Simulation summary

* monoclinic zirconium oxide [#14], Al_Zr–Cl_O pair, charge -1, spin 1/2, on the O site with 3 Zr at a mean 2.09 Å, about C1 symmetry, nucleus: Zr with 7 O at 2.05 to 2.31 Å, 5.65 Å from the atom with the most spin: HSE (remark: not checked against measurements) quadrupolar coupling constant of ⁹¹Zr -26.0 MHz, EFG asymmetry (Vxx − Vyy)/Vzz 0.22
* HfZrO₄ (hafnium zirconate) [#7], C_O–Mg_Hf pair, polar orthorhombic phase, Hf and Zr in alternate (001) planes, charge -1, spin 1/2, on the O site with 2 Hf and 1 Zr at a mean 2.11 Å, about C1 symmetry, nucleus: Zr with 7 O at 2.02 to 2.28 Å and 1 C at 2.54 Å, 2.54 Å from the atom with the most spin: r2SCAN on HSE06 geometries quadrupolar coupling constant of ⁹¹Zr 22.3 MHz, spin-up minus spin-down electron count in the atom's Voronoi cell 0.018 electrons